First-principles data

When CeFe2P2 [I4/mmm] is calculated with optB86b-vdW, the density of states within about 0.4 eV of the Fermi level is 1.374 states/eV per atom.

We ran vdW-DF3-opt1 on Ga3NAs2 [Imm2] and found that its density of states within about 0.4 eV of the Fermi level is 0.044 states/eV per atom.

When NbMo3 [P4/mmm] is calculated with DFT-r2SCAN, the density of states within about 0.4 eV of the Fermi level is 0.509 states/eV per atom and the highest zone-centre vibration of the computed cell is 273.2 cm⁻¹.

When La3Fe6Si2Ge [C2/m] is calculated with DFT-r2SCAN, the density of states within about 0.4 eV of the Fermi level is 0.765 states/eV per atom, the spin polarisation near the Fermi level is -20.90 %, the highest zone-centre vibration of the computed cell is 386.1 cm⁻¹, the largest spin moment on one atom is 2.250 μB and the energy of mixing from LaFe2Si and LaFe2Ge in the R-3m structure is 0.384 meV/atom.

We ran DFT-HSE06 on Zr4Mo4Al3Ga [Amm2] (+2.4% equibiaxial strain in (001)) and found that its density of states within about 0.4 eV of the Fermi level is 0.421 states/eV per atom and its mean in-plane stress, positive in tension is 7.104 GPa.

We ran WC on Sc2Au3Ag [P4mm] and found that its density of states within about 0.4 eV of the Fermi level is 0.356 states/eV per atom.

When BaSrFe2Rh2P4 [C222] is calculated with DFT-r2SCAN, the density of states within about 0.4 eV of the Fermi level is 0.396 states/eV per atom, the highest zone-centre vibration of the computed cell is 431.8 cm⁻¹ and the energy of mixing from BaFeRhP2 and SrFeRhP2 in the I-4m2 structure is 7.769 meV/atom.

When Ca2ScAg3 [P4/mmm] is calculated with GAM, the density of states within about 0.4 eV of the Fermi level is 0.884 states/eV per atom.